- a-SiO2 slab with 4.1 surface OH per nm², reaction O-H* + AlMe2(OiPr) → O-AlMe2* + iPrOH (AlMe2(OiPr) = isopropoxodimethylaluminium) at a full inhibitor layer of acetic acid (bound by AcOH + OH* → C2H3O2* + H2O; 3.4 per nm²), surface cell area 1.45 nm²: r²SCAN+rVV10 (remark: not checked against measurements; one patch of a glass that a learned potential made; the slab has a lower form) transition-state energy (relative to the separated reactants) -0.59 eV, activation barrier (from the adsorbed state) 0.88 eV, reaction energy (from the separated reactants to the adsorbed products) -1.23 eV, reaction energy (from the separated reactants to the separated products) -0.70 eV
- bare Cu(111), reaction Hf(NEtMe)4 → C12H31HfN4* + H* (by C-H scission; Hf(NEtMe)4 = tetrakis(ethylmethylamido)hafnium) at a full inhibitor layer of pyridine (bound by pyridine → C5H4N* + ½ H2; 4.7 per nm²), less one molecule per cell,, 1.48 nm² cell: optB88-vdW//r²SCAN+rVV10 (remark: not checked against measurements) transition-state energy (relative to the separated reactants) 0.70 eV, activation barrier (from the adsorbed state) 2.01 eV, shift of the transition-state energy by the inhibitor (inhibited less uninhibited surface, each at its best site) 1.63 eV, reaction energy (from the separated reactants to the adsorbed products) 0.20 eV
- OSG (SiCOH) with two methyl groups per three Si atoms (modeled as Si27C18O45H54), reaction Si-CH3 + HCl → Si-Cl + CH4 of one molecule with one Si-CH3 bond, single typical site: bond length 1.85 Å, Si under attack with 3 O and 1 C neighbors, departing C with 3 H and 1 Si neighbors and angles to the bond of 108°, 112° and 113°: r²SCAN+rVV10 (remark: barely checked against measurements; the glass is a bond-switching model; probably about 0.2 eV too low, to judge by coupled cluster on molecules) transition-state energy (relative to the free gas and the empty glass) 1.60 eV, activation barrier (from the molecule's lowest state beside the bond) 2.00 eV
- a-Al2O3 slab with 7.2 surface OH per nm², reaction O-[C3H9Si]* + AlMe2(OiPr) → O-AlMe(OiPr)* + [C3H9Si]Me (AlMe2(OiPr) = isopropoxodimethylaluminium) at a full inhibitor layer of (dimethylamino)trimethylsilane (bound by SiMe3(NMe2) + H* → SiC3H9* + C2H7N; 2.7 per nm²), less one molecule per cell,, surface cell area 1.11 nm²: HSE06-D3(BJ)//r²SCAN+rVV10 (remark: not checked against measurements; a higher saddle may lie on the way; one patch of a glass that a learned potential made; the slab has a lower form) transition-state energy (relative to the separated reactants) -0.44 eV, activation barrier (from the adsorbed state) 1.97 eV
- H-covered 4H-SiC(11-20), reaction SiH2(g) + H* → SiH3* (insertion in a surface bond) at a surface Si atom, 1.07 nm² cell: RPBE//r²SCAN+rVV10 (remark: not checked against measurements; a structure isn't fully relaxed) transition-state energy (relative to the separated reactants) -0.40 eV
- amorphous SiBCN with 8% H (modelled as Si28B24N54C8H10), reaction B-C + HF → B-F + H-C of one molecule with one B-C bond, lowest found in a search over such bonds: r²SCAN on r²SCAN+rVV10 geometries (remark: barely checked against measurements; the glass is a bond-switching model; this glass's gap and easiest reactions may be those of defects; probably about 0.2 eV too low, to judge by coupled cluster on molecules; the molecule may have easier ways to react) transition-state energy (relative to the free gas and the empty glass) 0.22 eV
- amorphous HfO2 with 6.7 OH per nm², reaction ZrCp(NMe2)3 → Zr(C5H5)(NMe2)2* + NMe2* (ZrCp(NMe2)3 = (cyclopentadienyl)tris(dimethylamido)zirconium), 1.19 nm² cell: ωB97M-V//r²SCAN+rVV10 (remark: r2SCAN+rVV10 missed its lab check on barriers; a lower path may exist; one patch of a glass that a learned potential made; the saddle may be that of another motion) transition-state energy (relative to the separated reactants) -0.30 eV
- bare Mo(110) surface, reaction MoOCl4 → MoCl4* + O* at a full inhibitor layer of acetylacetone (enol) (bound by Hacac → C5H7O2* + ½ H2; 3.3 per nm²), surface cell area 1.54 nm²: r²SCAN+rVV10 (remark: not checked against measurements; from a constrained structure, not a true saddle; the inhibitors move aside, over an unknown barrier) transition-state energy (relative to the separated reactants) -1.45 eV, shift of the transition-state energy by the inhibitor (inhibited less uninhibited surface, each at its best site) 4.83 eV
- amorphous Si3N4 with 4.3 NH2 and 4.3 NH per nm², reaction [C3H6Cl2Si]H* + RuO4 → [C3H6Cl2Si]ORuO2(OH)* at a full inhibitor layer of trichloro(propyl)silane (bound by Si(nPr)Cl3 + H* → SiC3H7Cl2* + HCl; 2.6 per nm²), less one molecule per cell,, 1.16 nm² cell: rev-vdW-DF2//r²SCAN+rVV10 (remark: not checked against measurements; from a constrained structure, not a true saddle; its edge-sharing tetrahedra may be unusually reactive; one patch of a glass that a learned potential made; the slab has a lower form) transition-state energy (relative to the separated reactants) 0.57 eV, activation barrier (from the adsorbed state) 0.98 eV
- bare Ru(0001) surface, reaction RuO4 → RuO3* + O* at a full inhibitor layer of N,N-dimethylaniline (bound by PhNMe2 → C8H10N* + ½ H2; 1.9 per nm²), surface cell area 1.57 nm²: optB88-vdW//r²SCAN+rVV10 (remark: not checked against measurements; from a constrained structure, not a true saddle; other bonds change too; the inhibitors move aside, over an unknown barrier) transition-state energy (relative to the separated reactants) -2.38 eV, shift of the transition-state energy by the inhibitor (inhibited less uninhibited surface, each at its best site) 2.18 eV
- hydroxylated monoclinic ZrO2(-111), with 4.5 bridging OH per nm², reaction [C4H9S]* + Ru(tmm)(CO)3 → [C4H9S]Ru(tmm)(CO)2* + CO (Ru(tmm)(CO)3 = tricarbonyl(trimethylenemethane)ruthenium) at a full inhibitor layer of butanethiol (bound by BuSH + OH* → C4H9S* + H2O; 3.0 per nm²), 1.33 nm² cell: r²SCAN+rVV10 (remark: not checked against measurements; an unconfirmed saddle) transition-state energy (relative to the separated reactants) 0.94 eV, activation barrier (from the adsorbed state) 1.77 eV
- bare (100) face of TiN, reaction Si2Cl6 → Si(SiCl3)Cl2* + Cl*, surface cell area 1.16 nm²: r²SCAN+rVV10 (remark: this method missed its lab check on barriers; a lower path may exist; an unconfirmed saddle) transition-state energy (relative to the separated reactants) -2.94 eV
- bare W(110), reaction AcOH → C2H3O2* + H* (by C-H scission; AcOH = acetic acid), 1.13 nm² cell: RPBE//r²SCAN+rVV10 (remark: r2SCAN+rVV10 missed its lab check on barriers) transition-state energy (relative to the separated reactants) 0.36 eV
- amorphous silicon oxycarbide with 9% C and no H (modelled as Si42C10O64), reaction Si-C + NH3 → Si-NH2 + H-C of one molecule with one Si-C bond, lowest found in a search over such bonds: rev-vdW-DF2 on r²SCAN+rVV10 geometries (remark: barely checked against measurements; the glass is a bond-switching model; probably about 0.2 eV too low, to judge by coupled cluster on molecules) transition-state energy (relative to the free gas and the empty glass) 0.44 eV
- amorphous Ta2O5 with 4.7 OH per nm², reaction MoCl5 → MoCl4* + Cl* at a full inhibitor layer of (dimethylamino)trimethylsilane (bound by SiMe3(NMe2) + H* → SiC3H9* + C2H7N; 3.9 per nm²), less one molecule per cell,, 1.27 nm² cell: HSE06-D3(BJ)//r²SCAN+rVV10 (remark: not checked against measurements; a higher saddle may lie on the way; an unconfirmed saddle; one patch of a glass that a learned potential made; the slab has a lower form) transition-state energy (relative to the separated reactants) -0.06 eV, activation barrier (from the adsorbed state) 0.62 eV
- bare Co(0001), reaction Ru(EtCp)(NC4H4) → Ru(EtCp)* + NC4H4* (Ru(EtCp)(NC4H4) = (ethylcyclopentadienyl)(pyrrolyl)ruthenium), 0.84 nm² cell: rev-vdW-DF2//r²SCAN+rVV10 (remark: r2SCAN+rVV10 missed its lab check on barriers; from a constrained structure, not a true saddle) transition-state energy (relative to the separated reactants) -1.82 eV
- bare TiSi2 (C54) (001), reaction Ru(cymene)(chd) → C16H21Ru* + H* (by C-H scission; Ru(cymene)(chd) = (1,3-cyclohexadiene)(p-cymene)ruthenium), surface cell area 1.57 nm²: rev-vdW-DF2//r²SCAN+rVV10 (remark: r2SCAN+rVV10 missed its lab check on barriers; a higher saddle may lie on the way; the slab has a lower form) transition-state energy (relative to the separated reactants) -2.50 eV
- a-TiO2 slab with 4.1 surface OH per nm², reaction O-[C3H9Si]* + Ti(NMe2)4 → O-Ti(NMe2)3* + [C3H9Si]NMe2 (Ti(NMe2)4 = tetrakis(dimethylamido)titanium) at a full inhibitor layer of (dimethylamino)trimethylsilane (bound by SiMe3(NMe2) + H* → SiC3H9* + C2H7N; 3.4 per nm²), surface cell area 1.46 nm²: optB88-vdW//r²SCAN+rVV10 (remark: not checked against measurements; an unconfirmed saddle; one patch of a glass that a learned potential made) transition-state energy (relative to the separated reactants) 1.34 eV, activation barrier (from the adsorbed state) 2.24 eV
- amorphous LaAlO3, reaction La-O + H2O → La-OH + H-O of one molecule with one La-O bond, at one 2.5 Å bond picked for a low transition state, with the attacked La bonded to 6 O, and the leaving O to 1 Al and 3 La at angles of 91°, 111° and 141° to the bond: PBE0-D3(BJ) on r²SCAN+rVV10 geometries (remark: barely checked against measurements; a learned potential made the glass; other bonds change too; probably about 0.2 eV too low, to judge by coupled cluster on molecules; the search is unsure in glasses with a metal; the attacked bond doesn't fully break) transition-state energy (relative to the free gas and the empty glass) -0.88 eV
- fluorinated silicate glass (SiOF) containing 7 at.% F (Si36F8O68 cell), reaction Si-O + HF → Si-F + H-O of one molecule with one Si-O bond, for one representative 1.62 Å Si–O bond, attacked Si coordinated by 4 O, leaving O by 2 Si, Si–O–Si angle 142°: rev-vdW-DF2 on r²SCAN+rVV10 geometries (remark: barely checked against measurements; the glass is a bond-switching model; probably about 0.2 eV too low, to judge by coupled cluster on molecules) transition-state energy (relative to the free gas and the empty glass) 0.98 eV, activation barrier (from the molecule's lowest state beside the bond) 1.42 eV